PBE predicts that a neutral Se-on-Te antisite in Cd3SeTe2 (C2) (24-atom cell) (remark: doubtful: the average over energy may be far from the value at the Fermi level itself, and can even change the other way) has an average DOS within approximately ±0.4 eV of the Fermi level of 0.014 states/eV per atom.

LDA predicts that a neutral Ni vacancy (site 2 of 2) in CoNi3Si8 (Pmmm) (24-atom cell) has an average DOS within approximately ±0.4 eV of the Fermi level of 0.257 states/eV per atom.